{"compound": "adsorbed NH2 on Rh(111) with preadsorbed Cl at 4.0 atoms/nm²", "system": "1.01 nm² surface supercell", "method": "rev-vdW-DF2", "shortest bond from adsorbate N to surface Rh [Å]": 2.06, "N-H bond length within the adsorbate [Å]": 1.02}